Computed values

DFT-r2SCAN gives cubic Mo3Al in Fm-3m, #225 a lowest zone-center optical phonon frequency (negative if imaginary) of 178.3 1/cm.
DFT-PBEsol gives hexagonal TiBi in P63/mmc, #194 (started as P63/mmc) a formation energy per atom of -0.1 eV/atom.
HISS predicts that monoclinic C3H6N2S in P21/c, #14 (at 0.5 GPa) has a calculated Eg^dir of 5.476 eV.
HSE06+D3 gives C2H8ClNOGe in P-1 (at 3 GPa) a maximum first-shell bond length around hydrogen of 1.506 Å and a change in cell volume of -19.38 %.
DFT-r2SCAN gives tetragonal MgPd4Zn2Ga in P4/mmm, #123 an atomic volume of 14 A^3/atom.
r2SCAN+rVV10 predicts that tetragonal TiNi4Zn2Ge in P4/mmm, #123 (P4/mmm order with 67% unlike pairs) has a DOS within ~0.4 eV of EF of 0.575 states/eV per atom and a total energy with respect to the P4/mmm configuration with 100% unlike-atom pairs of -42.81 meV/atom.
mTASK predicts that ζ′-Au5Sn has a DOS within ~0.2 eV of EF of 0.248 states/eV per atom.
GAM predicts that monoclinic ordered Sn0.2Ge0.8Se in C2/m, #12 has a calculated Eg^dir of 0.328 eV.